Computed values

GaP (gallium phosphide), Ta substitutional on Ga (TaGa), neutral, 2 unpaired electrons / r2SCAN + T-matrix and Boltzmann transport (remark: this method missed its lab check; leaves out scattering by the defect's spin or reorientation) / critical defect concentration for a 10% drop in κ$_L$ at 300 K 1.7e+18 cm^-3 / critical defect concentration for a 50% drop in κ$_L$ at 300 K 3.4e+19 cm^-3